First-principles data

Formula & Symmetry & Case & Method & Al self-force constant along the softest principal axis [eV/Å²] & on-site force constant of Al along the intermediate principal axis [eV/Å²] & on-site force constant of Al along the stiffest direction [eV/Å²] \\
\hline
rutile SnO2 & P42/mnm & Al on Sn's site, neutral, 1 unpaired electron & HSE06 & 12.1 & 14.8 & 17.5 \\